r2SCAN meta-GGA gives the O-site N dopant in low-density a-InGaZnO4 (5.53 g/cc) (charge -1, as a nitride ion, with N bonded to Zn at 1.81 Å, Ga at 1.89 Å, In at 2.12 Å, In at 2.30 Å) (remark: a learned potential made the glass) a highest defect-mode frequency in the harmonic, fixed-host approximation of 798 1/cm and an AIM charge q(N) of that atom of -1.54 e.